Simulation summary

Compound	Symmetry	System	Theory	Remark	Result	observed
Ca2SiGeO6	Fm-3m	-	PBEsol	-	elastic stiffness c44 166.4 GPa; Poisson's ratio (Voigt–Reuss–Hill average) 0.226; longitudinal wave velocity of the polycrystalline aggregate 9.210 km/s; polycrystalline transverse sound velocity 5.483 km/s; Debye temperature from elastic constants 846.0 K	-
YCuSn	P4/nmm	-	HSE06	-	B_0 78 GPa	-
AlInSi2S6	Cm	+2.4% uniaxial strain parallel to [100]	HSE06+D3(BJ)	without LO-TO splitting	highest Γ-point phonon frequency 597 cm⁻¹	-
rock-salt tin(II) selenide	-	+2.4% uniaxial strain parallel to [110]	r2SCAN	-	E(ε) − E(0) 2.908 meV per atom; σ_uniaxial (tensile > 0) 1.449 GPa	-
ZrRhCo4	F-43m	-	PBEsol	without LO-TO splitting	highest Γ-point phonon frequency 352 cm⁻¹	-
ScAuSn	P6_3mc	-	PET-MAD-S 1.6 (machine-learned potential)	-	enthalpy of formation -0.75 eV per atom	-
In6NP4As	R3	(0001)-plane biaxial strain: +2%, cell clamped out of plane	HSE06	-	calculated energy gap 0.33 eV	-
Zr2HgI2Br2	C2/m	-	PBEsol	-	enthalpy of formation -1.09 eV per atom	-
NbCoSn	F-43m	-	LDA	without LO-TO splitting	highest Γ-point phonon frequency 265 cm⁻¹	-
Al3BN2As2	P3m1	-	rMS-RPBEl	-	D(E) averaged from about 0.2 eV below to about 0.2 eV above E_F 0.094 states/eV per atom	-
Ag2CuSiS4	I-4	-	HSE06	-	V/N 20.4 Å³/atom	-
SrNiRuSiGe	C222_1	-	LDA	doubtful: it includes the strain energy of another functional's geometry	ΔE_mix vs. I-4m2 SrNiRuGe2 and I-4m2 SrNiRuSi2 -4.686 meV per atom	-
ScAuO2	R-3m	-	BEEF-vdW	without LO-TO splitting	highest Γ-point phonon frequency 618 cm⁻¹	-
Sc6In2CN	Fm-3m	-	PET-OMAD-S (machine-learned potential)	-	enthalpy of formation -1.00 eV per atom	-
Pt5In	P-62m	-	OFR2	-	D(E) averaged from about 0.2 eV below to about 0.2 eV above E_F 1.051 states/eV per atom	-
Mg2NiZn3	R-3m	-	TM	-	D(E) averaged from about 0.2 eV below to about 0.2 eV above E_F 0.313 states/eV per atom	-
LuMgNO	P4/mmm	+2% (110) biaxial strain	PBEsol	doubtful	static ε_r 64.6	-
BaCaAg2As2	P-3m1	-	PET-MAD-S 1.6 (machine-learned potential)	-	B_0 54 GPa	-
SnSiGe2	P3m1	+1.5% uniaxial strain parallel to [1-100]	r2SCAN	-	V/N 25.1 Å³/atom	-
MgZn3S3Se	Amm2	-	PBEsol0	-	calculated smallest direct gap 3.690 eV	-
TlNbO3	R3m	-	PBEsol	without LO-TO splitting	highest Γ-point phonon frequency 569 cm⁻¹	-
KHF2	R-3m	-	HSE06	doubtful: it includes the strain energy of another functional's geometry	enthalpy of formation -2.37 eV per atom	KHF2 (alpha): formation enthalpy -927.68 kJ/mol (298 K)
Ni5Ge	P2/m	-	SevenNet-0 (machine-learned potential)	-	V/N 11.2 Å³/atom	-
InGa3Al2P6	C222	-	HSE06	-	calculated energy gap 2.28 eV	-